{"compound": "perovskite SrHfS3", "space_group": "Pnma", "system": "(100) surface, 14.1 Å film", "method": "HSE06", "computed energy gap [eV]": 2.6}